tetragonal Ti2Ga (space group I4/mmm), Sn-on-Ga substitution, 1-in-9 replacement by DFT (LDA) -> mean density of states in a window of roughly ±0.4 eV centred on EF 0.916 states/eV per atom
hexagonal Ru2IrCo (space group P-6m2) by mTASK -> mean density of states in a window of roughly ±0.4 eV centred on EF 0.931 states/eV per atom, spin polarization near the Fermi level 1.13 %, maximum local spin moment 1.981 Bohr magnetons
monoclinic NbCo2Te3 (space group P2_1/m), neutral Co vacancy (9-fold site), 24-atom supercell by hybrid DFT (HSE06) -> mean density of states in a window of roughly ±0.4 eV centred on EF 0.166 states/eV per atom, spin polarization near the Fermi level 0.57 %, total magnetization of the cell 9.986 Bohr magnetons, maximum local spin moment 1.989 Bohr magnetons
trigonal HfAuAl (space group P31m) by MS-PBEl -> mean density of states in a window of roughly ±0.4 eV centred on EF 0.465 states/eV per atom
monoclinic Sc2Cu2Zn3 (space group C2/m) by GAM -> mean density of states in a window of roughly ±0.4 eV centred on EF 0.585 states/eV per atom
hexagonal Mg14MnBi (space group P-6m2) by DFT-PBEsol -> mean density of states in a window of roughly ±0.4 eV centred on EF 0.493 states/eV per atom, spin polarization near the Fermi level -17.15 %, maximum local spin moment 3.745 Bohr magnetons
rhombohedral LaYBiTe (space group R3m), neutral Bi-on-Y antisite defect, 52-atom supercell by hybrid DFT (HSE06) -> mean density of states in a window of roughly ±0.4 eV centred on EF 0.358 states/eV per atom
monoclinic HfZr2N3 (space group P2_1/m) by WC -> mean density of states in a window of roughly ±0.4 eV centred on EF 0.318 states/eV per atom
BaAg2Zn2 (space group Fmmm) by HISS -> mean density of states in a window of roughly ±0.4 eV centred on EF 0.399 states/eV per atom
trigonal tin ditelluride (space group P-3m1) by DFT (LDA) -> mean density of states in a window of roughly ±0.4 eV centred on EF 0.534 states/eV per atom
tetragonal Sr2Pt3PdSi4 (space group P-4m2), neutral Pd-on-Si antisite defect (site 1 of 3), 30-atom supercell by HISS -> mean density of states in a window of roughly ±0.4 eV centred on EF 0.395 states/eV per atom
W2RhCo (space group I4/mmm), Ag substituting for Rh, 1 in 8 by DFT (r2SCAN) -> mean density of states in a window of roughly ±0.4 eV centred on EF 0.585 states/eV per atom
monoclinic SrAg6Zn6 (space group C2/m), neutral Zn vacancy (site 1 of 3), 26-atom supercell by HISS -> mean density of states in a window of roughly ±0.4 eV centred on EF 0.287 states/eV per atom
tetragonal Ca2ZnNAs (space group P4/mmm), Si-on-As substitution, 1-in-6 replacement by DFT-PBEsol -> mean density of states in a window of roughly ±0.4 eV centred on EF 0.125 states/eV per atom
orthorhombic Y3Cu3Al2In (space group Amm2) by DFT-PBEsol -> mean density of states in a window of roughly ±0.4 eV centred on EF 0.527 states/eV per atom
cubic BaCaZnIn (space group F-43m), Zr-on-Ca substitution, 1-in-8 replacement by rev-vdW-DF2 (remark: doubtful) -> mean density of states in a window of roughly ±0.4 eV centred on EF 0.731 states/eV per atom
HfRu3C (space group Pm-3m), Sc substituting for Hf, 1 in 8 by HSE03 -> mean density of states in a window of roughly ±0.4 eV centred on EF 0.234 states/eV per atom
Y2BiO2 (space group I4/mmm), W substituting for Bi, 1 in 5 by DFT-PBEsol -> mean density of states in a window of roughly ±0.4 eV centred on EF 0.389 states/eV per atom
NbSn4S8Se2 (space group P-3m1), Bi substituting for Se, 1 in 6 by DFT (LDA) (remark: doubtful: the cells may differ in a second way, such as a distortion that only some of them made, so their differences needn't come from the stated change) -> mean density of states in a window of roughly ±0.4 eV centred on EF 0.208 states/eV per atom
tetragonal PdGa4Al (space group I4/mcm), In-on-Pd substitution, 1-in-4 replacement by HSE12 (remark: doubtful) -> mean density of states in a window of roughly ±0.4 eV centred on EF 0.222 states/eV per atom
rhombohedral Ni5Sn (space group R32), neutral Ni vacancy (next to 10 Ni and 2 Sn), 24-atom supercell by HSE12 (remark: doubtful: the cells may be in different spin or electronic states, so their differences needn't come from the stated change) -> mean density of states in a window of roughly ±0.4 eV centred on EF 0.224 states/eV per atom, spin polarization near the Fermi level -14.54 %, total magnetization of the cell 14.06 Bohr magnetons, maximum local spin moment 0.950 Bohr magnetons
tetragonal ScCo4Sb2 (space group P4_2/mnm), Nb-on-Sc substitution, 1-in-4 replacement by DFT (r2SCAN) -> mean density of states in a window of roughly ±0.4 eV centred on EF 0.683 states/eV per atom, spin polarization near the Fermi level -52.04 %, total magnetization of the cell 24.38 Bohr magnetons, maximum local spin moment 1.681 Bohr magnetons
Cu2HfP2 (space group P-3m1), Sc substituting for Hf, 1 in 6 by r2SCAN+D3(BJ) -> mean density of states in a window of roughly ±0.4 eV centred on EF 0.124 states/eV per atom
hexagonal Sc3As2Te (space group P6_3/mmc), neutral Te-on-Sc antisite defect (next to 3 As and 3 Te), 48-atom supercell by DFT (r2SCAN) -> mean density of states in a window of roughly ±0.4 eV centred on EF 0.332 states/eV per atom
tetragonal BaPd4SnP2 (space group P4/mmm), neutral Pd vacancy, 32-atom supercell by DFT (r2SCAN) -> mean density of states in a window of roughly ±0.4 eV centred on EF 0.524 states/eV per atom
Ca3Hf2TaN6 (space group C2/m) by HSE03 -> mean density of states in a window of roughly ±0.4 eV centred on EF 0.141 states/eV per atom
La4SbP2Se (space group P2/m), neutral Sb-on-Se antisite, 32-atom cell by DFT-PBEsol -> mean density of states in a window of roughly ±0.4 eV centred on EF 0.284 states/eV per atom
spinel LiCo2O4 by vdW-DF-cx -> mean density of states in a window of roughly ±0.4 eV centred on EF 0.946 states/eV per atom, maximum local spin moment 0.001 Bohr magnetons
hexagonal BaMoO3 (space group P6_3/mmc), Bi-on-Mo substitution, 1-in-8 replacement by BEEF-vdW -> mean density of states in a window of roughly ±0.4 eV centred on EF 0.390 states/eV per atom
tetragonal ditungsten boride (space group I4/mcm), F-on-B substitution, 1-in-8 replacement by DFT-PBEsol -> mean density of states in a window of roughly ±0.4 eV centred on EF 0.599 states/eV per atom
monoclinic Sr2RuCoO6 (space group C2/m), neutral Co vacancy, 40-atom supercell by DFT-PBEsol -> mean density of states in a window of roughly ±0.4 eV centred on EF 0.626 states/eV per atom
Sr2CuO3 (space group Immm), Nb substituting for Cu, 1 in 5 by hybrid DFT (HSE06) -> mean density of states in a window of roughly ±0.4 eV centred on EF 0.111 states/eV per atom